Computed values

a-InGaZnO<sub>4</sub> (cooling rate 270 K/ps), O vacancy (charge +1; the missing O was bonded to 1 In, 1 Ga and 2 Zn; nearest metals Ga at 1.6 Å, Zn at 2.1 Å, In at 2.3 Å, Zn at 2.7 Å and Ga at 3.4 Å)
functional: HSE06
remark: not checked against measurements; a learned potential made the glass; the structure isn't a minimum in HSE06
ΔE vs. the mean of the q+1 and q−1 charge states (state q never stable if ΔE > 0): 0.88 eV

pristine Ru(0001), ordered monolayer of the sulfonic acid C12H26O3S (R-SO3H → RSO3* + ½ H2, R = dodecyl), 3.97 molecules per nm², 1 per cell
functional: optB88-vdW on rev-vdW-DF2 geometries
remark: this kind of calculation missed its lab check; such changes were mostly too negative; noisy by about 0.05 eV
Φ<sub>coated</sub> − Φ<sub>uncoated</sub>: -2.83 eV

bare TiN(100), surface Ti atom (bonded to 5 N, and to N of the adsorbate; 0.1 Å below the adsorbate-free surface's top heavy atom) beside intact adsorbed NH3, coverage 0.86 per nm²
functional: PBEsol ΔSCF on r2SCAN+rVV10 geometries
remark: its lab check passed, but had no case like this; its calibration, in a metal, may not carry over
Ti 2p3/2 binding energy (referenced to the Fermi level, calibrated to one measured line): 454.87 eV

m-hafnium oxide, Ti–vacancy complex (Ti<sub>Hf</sub>–V<sub>O</sub>), charge +2, on the O site with 3 Hf at 2.04 to 2.14 Å
functional: r2SCAN
remark: such values missed their lab check
O 1s binding energy shift relative to defect-free bulk in the initial-state approximation (single atom 1.9 Å from the defect centre): 0.81 eV
O 1s binding energy shift relative to defect-free bulk in the initial-state approximation (single atom 2.0 Å from the defect centre): 0.89 eV
O 1s binding energy shift relative to defect-free bulk in the initial-state approximation (single atom 2.2 Å from the defect centre): 0.59 eV
O 1s binding energy shift relative to defect-free bulk in the initial-state approximation (single atom 2.3 Å from the defect centre): 0.31 eV
initial-state ΔE<sub>B</sub>(O 1s), defective minus perfect crystal, for a single atom 2.9 Å from the defect centre (lower signed value of 2 site types there): 0.59 eV
initial-state ΔE<sub>B</sub>(O 1s) w.r.t. perfect crystal (one atom at r = 2.9 Å from defect center, higher-valued of 2 site types at this r): 0.89 eV

h-boron nitride (space group P6<sub>3</sub>/mmc), Pt at an interstitial site
functional: r2SCAN+rVV10 with HSE06 band edges
remark: a lower state may be missing; such peaks were too low in GaN
emission peak energy for radiative hole capture in charge state -2: 3.02 eV

amorphous Ta<sub>2</sub>O<sub>5</sub> surface with an OH density of 4.7 nm⁻², bis(ethylcyclopentadienyl)ruthenium adsorbed on a full inhibitor layer of acetic acid (bound by AcOH + OH* → C2H3O2* + H2O; 3.9 per nm²), 1.27 nm² cell, gas at 10 Pa
functional: transition-state theory on ωB97M-V//r2SCAN+rVV10
remark: not checked against measurements; one patch of a glass that a learned potential made; the slab has a lower form; with estimated vibrations
log10(θ) at adsorption-desorption equilibrium for the intact molecule, 250 °C, reactions ignored: -6.1

aluminum antimonide (AlSb) (space group F-43m), Frank partial at the edge of a vacancy-type faulted loop, Burgers vector 1/3⟨111⟩, line along ⟨110⟩, fault plane (111), lowest core structure found, dipole array with cores 18 Å apart
functional: r2SCAN
remark: not checked against measurements
shortest Al–Sb bond in the Al dislocation core: 2.61 angstrom
largest Al–Sb bond distance at the Al core: 2.80 angstrom
length of the shortest aluminum-aluminum bond at the Al core: 2.57 angstrom
longest Al–Al bond length in the Al dislocation core: 2.63 angstrom

amorphous mixed oxide of indium, gallium and zinc in the atomic proportions 3:1:1, O atom (bonded to 3 In and 1 Ga; 2.99 Å from the defect) at interstitial H (charge -1; as a hydroxyl; nearest metals In at 2.5 Å, In at 2.6 Å, In at 2.7 Å, Zn at 2.8 Å and In at 2.8 Å)
functional: r2SCAN
remark: such values missed their lab check; a learned potential made the glass; metals trap two of the electrons, and in HSE06 such forms are almost never as stable as charge +1; includes a lasting rearrangement of the glass
NQCC C_Q for ¹⁷O: -2.14 MHz
EFG asymmetry parameter η: 0.82

low quartz (silica), Hf–P complex (Hf<sub>Si</sub>–P<sub>Si</sub>), charge +1, C1 symmetry
functional: PBEsol at r2SCAN's lattice
average distance between the defect P atom and 4 neighboring O atoms: 1.540 angstrom

clean Si(100) surface in the p(2×2) buckled-dimer reconstruction, etch step (*Si)2(*SiCl)SiCl → (*Si)2SiCl2 + *Si (Cl moving from its neighbour; once the site has reacted with 1 Cl2), 1.18 nm² cell
functional: r2SCAN+rVV10
remark: the product is barely a minimum
zero-point correction to the reaction energy: -0.03 eV

molybdenum disilicide (MoSi<sub>2</sub>) (space group I4/mmm), C11b structure, in shear on (001) along [110], other stresses relaxed
functional: r2SCAN
normal strain ε<sub>n</sub> across the shear plane at γ = 21%: 1.9 %
normal strain ε<sub>n</sub> across the shear plane at γ = 24.5%: 3.0 %
normal strain ε<sub>n</sub> across the shear plane at γ = 26.2%: 3.7 %
normal strain ε<sub>n</sub> across the shear plane at γ = 28%: 5.8 %

titanium carbide (TiC) (space group Fm-3m), random distribution of Si on the Ti sublattice, 12.0 per 100 lattice sites, or 24% of the Ti sites
functional: r2SCAN on PBEsol geometries
Fermi-level DOS per atom: 0.14 states/(eV atom)

niobium nitride (NbN) (space group P-6m2), Si in solid solution, rich limits set by the pure elements or spontaneous vacancies, ignoring other compounds
functional: r2SCAN
remark: not checked against measurements
Q<sub>int</sub> (equilibrium, Nb-rich, from the most stable site): 7.25 eV
Q<sub>int</sub> (equilibrium, N-rich, from the most stable site): 8.65 eV

amorphous oxide of In and Zn in the atomic ratio 1:1, O atom (neighbours Zn at 2.00 Å (which has 4 O), Zn at 2.04 Å (4 O), In at 2.11 Å (5 O), In at 2.29 Å (5 O)), defect-free, quenched sample 4, 1 eV broadening, energy scale calibrated to ZnO's measured peak
functional: LAK with a full core hole on r2SCAN geometries
remark: such values missed their lab check; a learned potential made the glass
O K-edge onset energy (σ = 0.25 Mb): 531.51 eV
centroid energy of the O K-edge absorption spectrum between 528 and 548 eV: 538.34 eV
E<sub>peak</sub> (O K-edge XAS, peak 1 of 3): 533.3 eV
O K-edge XAS peak position (peak 2 of 3): 538.4 eV
hν at O K-edge XAS peak 3 of 3: 540.3 eV

initially bare bixbyite Y<sub>2</sub>O<sub>3</sub>(111) surface after replacement of 4.6 O/nm² with Cl (2 Cl per O replaced), reaction O(surface) + 2 HCl(g) → 2 Cl(surface) + H2O(g), 1.94 nm² cell
functional: RPBE//r2SCAN+rVV10
remark: not checked against measurements; a rebuilt layer, which a real surface needn't reach
avg. reaction energy, zero to current coverage: -1.69 eV
avg. reaction energy, initial coverage 3.1 nm⁻², final coverage as stated: -0.56 eV

zinc-blende GeSi, Be substituting for Si, ordered model, charge -2
functional: r2SCAN
isotropic on-site force constant of Be: 8.8 eV/Å²

Pca2_1 Hf<sub>0.5</sub>Zr<sub>0.5</sub>O<sub>2</sub> (101) slab in vacuum (12 cation layers), polar axis c, Hf and Zr in alternate planes, with 3 H2O taken up on each face and 1 × (H⁺ taken off on the positive face and H⁺ added on the negative face) per 37 Å² cell
functional: r2SCAN+rVV10
remark: not checked against measurements
polar displacement ratio u<sub>mid</sub>/u<sub>bulk</sub> (mid-film component along u<sub>bulk</sub>): 107 %
magnitude of the in-plane relative cation–anion displacement in the middle of the slab: 0.217 angstrom
out-of-plane cation displacement relative to the anions at the slab centre (towards the positive face): 0.219 angstrom

MoOCl3 adsorbed on Mo(321)
functional: rev-vdW-DF2
remark: some starts fell apart, so it may be short-lived
nearest-neighbor distance from adsorbate Mo to surface Mo: 2.60 angstrom
shortest interfacial Cl–Mo bond, adsorbate Cl to surface Mo: 2.52 angstrom
shortest interfacial O–Mo bond, adsorbate O to surface Mo: 1.97 angstrom
r<sub>max</sub>(Mo–Cl), adsorbate-internal bonds: 2.65 angstrom
molybdenum–oxygen bond length in the adsorbate: 2.05 angstrom

amorphous In-Ga-Zn oxide (In:Ga:Zn = 2:1:1), O atom (bonded to 1 Ga and 2 Zn; 2.68 Å from the defect) at interstitial H (charge -1; as a hydroxyl; nearest metals In at 2.6 Å, In at 2.7 Å, Zn at 2.8 Å, Ga at 2.8 Å and Zn at 3.2 Å)
functional: r2SCAN
remark: not checked against measurements; a learned potential made the glass; it may ionize in a larger cell; metals trap two of the electrons, and in HSE06 such forms are almost never as stable as charge +1; without the cell's charged background, about 0.2 eV higher per unit of positive charge; with the core hole its sign may differ
initial-state O 1s binding energy relative to the average for oxygen in the defect-free film: 0.09 eV
initial-state O 1s core-level shift (CLS) from the same atom's binding energy in the pristine structure: 0.13 eV

hafnium silicate (HfSiO<sub>4</sub>) (space group I4<sub>1</sub>/amd), oxygen–silicon divacancy (V<sub>O</sub>–V<sub>Si</sub>), charge -3, spin 1/2, about Cs symmetry, nucleus: Hf with 7 O at 2.12 to 2.27 Å, with the most spin
functional: DD-PBE0 on HSE06 geometries
∫(ρ↑ − ρ↓) dV over the atom's Voronoi cell: 0.460 electrons

cyclo[CH<sub>2</sub>CH<sub>2</sub>CH<sub>2</sub>CH<sub>2</sub>CH<sub>2</sub>] ring adsorbed on Si-terminated IrSi(011) (b < a < c setting)
functional: RPBE//rev-vdW-DF2
remark: the same calculation in rev-vdW-DF2 missed its lab check
adsorption energy E<sub>ads</sub> (negative = bound): 0.29 eV
E<sub>f</sub> (vs. CH<sub>4</sub>(g), H<sub>2</sub>(g)): 4.39 eV

isolated neutral Kr–Xe atom pair, lowest electronic state found, classical scattering by the repulsive part of the potential, by centre-of-mass energy
functional: scalar-relativistic PBE0
remark: the same calculation in r2SCAN missed its lab check on noble gases' repulsion below 80 eV
diffusion cross-section Q⁽¹⁾ at E = 100 eV: 6.02 Å²
diffusion cross-section Q⁽¹⁾ at E = 300 eV: 3.53 Å²
diffusion cross-section Q⁽¹⁾ at E = 1000 eV: 1.86 Å²
diffusion cross-section Q⁽¹⁾ at E = 3000 eV: 0.972 Å²

an isolated pair of neutral Ru and Xe atoms, lowest electronic state found, classical scattering by the repulsive part of the potential, by centre-of-mass energy
functional: scalar-relativistic PBE0
remark: not checked against measurements
diffusion cross-section Q⁽¹⁾ at E = 100 eV: 5.48 Å²
diffusion cross-section Q⁽¹⁾ at E = 300 eV: 3.55 Å²
diffusion cross-section Q⁽¹⁾ at E = 1000 eV: 1.97 Å²
diffusion cross-section Q⁽¹⁾ at E = 3000 eV: 1.07 Å²

rutile SnO2 (space group P42/mnm), Zr on Sn's site, neutral, 1e20 defects/cm³
functional: PBEsol (partly with r2SCAN force constants) + T-matrix and Boltzmann transport
remark: the same calculation in r2SCAN missed its lab check
mean inverse phonon lifetime at 1.5 THz from the defect mass difference alone: 0.053 ns⁻¹
mean inverse phonon lifetime at 2 THz from the defect mass difference alone: 0.20 ns⁻¹
mean inverse phonon lifetime at 3 THz from the defect mass difference alone: 2.2 ns⁻¹
mean inverse phonon lifetime at 4 THz from the defect mass difference alone: 6.9 ns⁻¹
mean inverse phonon lifetime at 6 THz from the defect mass difference alone: 6.0 ns⁻¹
mean inverse phonon lifetime at 8 THz from the defect mass difference alone: 9.1 ns⁻¹